First-principles data

r²SCAN run on orthorhombic ZnMn2O3 (Cmc2_1) finished: average volume per atom = 13 Å^3/atom
r²SCAN run on orthorhombic Na2CrS2 (Cmc2_1) finished: formation energy from the elements = -1.1 eV per atom
r²SCAN run on LiMn2TaO6 (R3) finished: average volume per atom = 10 Å^3/atom
r²SCAN+U run on monoclinic Fe2TiO4 (C2/m) finished: crystallographic density Dx = 4.49 g/cm3, energy relative to competing phases = 107 meV per atom; vs measured: Fe2TiO4 (spinel, Fd-3m): density = 4.775 g/cm³ (X-ray)
HSE06 run on cubic Y4Sn3 (I-43d) finished: bandgap calculated with the HSE06 hybrid functional = 0.00 eV
HSE06 run on triclinic Hf4TaNb3O18 (P1) finished: theoretical band gap Eg = 4.0 eV
PBE run on hexagonal ZrTiGa (P6_3/mmc) finished: formation energy from the elements = -0.4 eV per atom
DD-r²SCANH with spin-orbit coupling run on tetragonal TaBO4 (I4_1/amd) finished: theoretical band gap Eg = 6.0 eV
r²SCAN+rVV10 run on tetragonal LaNiSb2 (P4/nmm) finished: magnetic moment per atom = 0.0 μ_B/atom
HSE06 run on LiAlF4 (Pnc2) finished: average volume per atom = 10 Å^3/atom
r²SCAN run on C16 Zr2Rh finished: average volume per atom = 20 Å^3/atom
r²SCAN run on trigonal Ca2MgSi6 (P-3m1) finished: crystallographic density Dx = 2.42 g/cm3, cohesion energy = 3.98 eV per atom, electronic density of states at the Fermi level N(EF) = 0.185 per eV per atom
r²SCAN+U run on cubic Cu3Fe4ScO12 (Im-3) finished: modulus of rigidity (G) = 94.7 GPa, Young's modulus = 247 GPa
r²SCAN run on orthorhombic TlSr3Fe2O8 (Pmm2) finished: average volume per atom = 13 Å^3/atom
HSE06 run on cubic BeAl2O4 (Fd-3m) finished: theoretical band gap Eg = 8.7 eV; vs measured: BeAl2O4 (Pnma): band gap = 9.0 eV (approximate value)
HSE06 run on monoclinic BaCoMnOS2 (P2_1/m) finished: theoretical minimum direct band gap = 3.53 eV, crystallographic density Dx = 4.23 g/cm3